formula, symmetry, system, functional, remark, result, experiment
Pd2AgAu, #10, -, EAM (force field), -, shear modulus (VRH average) 39.28 GPa; polycrystalline Young's modulus (Hill) 109.2 GPa; Poisson's ratio (Voigt–Reuss–Hill average) 0.390; longitudinal wave speed cL in a polycrystal 3.990 km/s; transverse sound velocity vt of the polycrystalline aggregate 1.695 km/s; elastic Debye temperature θD 227.7 K, -
Y2PdZnO6, R-3, -, HSE06 hybrid DFT, -, E_form -2.26 eV/atom, -
NiPd5Ag2, P2/m, -, HSE06 hybrid DFT, -, E_form -0.16 eV/atom, -
c-BP, -, -, AFQMC, -, cohesive energy (E_coh) 5.263 eV/atom, cohesive energy 984 kJ/mol (heats of formation)
MnPt2, #71, -, DFT-LDA, not the ground state; doubtful: it includes the strain energy of another functional's geometry, E_form -0.05 eV/atom, -
HfSnO4, P21/m, -, DFT (PBEsol), -, elastic Debye temperature θD 409.4 K, -
PbZn3Se2Te2, #160, lattice fixed to that of HgZn3Se2Te2, HSE06 hybrid DFT, -, calculated Eg (direct) 1.456 eV, -
Ni2CuIn, #123, -, SevenNet-0 (machine-learned potential), -, K0 146 GPa, -
Ge7C, #6, -, optB88-vdW, -, E_form 0.30 eV/atom, -
InGa2P3, I-4m2, +1.2% biaxial strain in the (001) plane, GFN1-xTB (tight binding), -, "E(ε) − E(0) 2.045 meV/atom; average in-plane normal stress (+ tensile, − compressive) 1.150 GPa", -
Li2CuBi, #63, -, DFT (PBEsol), -, atomic volume 19.2 Å³/atom, -
Ag2Ga2GeO6, #12, under an applied pressure of 6 GPa, DFT-LDA, -, atomic volume 11.7 Å³/atom, -
Al3As2Bi, #44, lattice fixed to that of Al3As2Sb, HSE06 hybrid DFT, -, calculated bandgap energy 1.24 eV, -
ordered ScTe0.5Se0.5, #194, -, DFT (PBEsol), -, electron-phonon resistivity at 300 K 35.4 μΩ-cm, -
ScAl3N4, R3m, "+1.5% biaxial strain in the (0001) plane, other dimensions held", HSEsol, -, calculated Eg (direct) 4.359 eV, -
ZrNi4Ag, #216, -, DFT (PBEsol), -, average DOS within approximately ±0.2 eV of the Fermi level 0.688 states/eV per atom; polarization-averaged intraband plasma energy 3.537 eV; orientation-averaged ρλ product 12.38 10⁻¹⁶ Ω m², -